Simulation summary

When the recoil ejection of O from the surface of rearranged form of amorphous SiO2 with OH (kick along the outward normal to the O atom, which has 2 O-Si bonds to the surface and lies 1.59 Å below the highest atom, 1.45 nm² cell at 0 K, one trajectory after a recoil of 12.58 eV) is calculated with r2SCAN molecular dynamics (remark: a learned potential made the glass), the O kinetic energy perpendicular to the surface at 56.79 fs is 1.36 eV, the O kinetic energy perpendicular to the surface at 68.79 fs is 1.28 eV, the O kinetic energy perpendicular to the surface at 82.29 fs is 1.25 eV and the O kinetic energy perpendicular to the surface at 94.29 fs is 1.22 eV.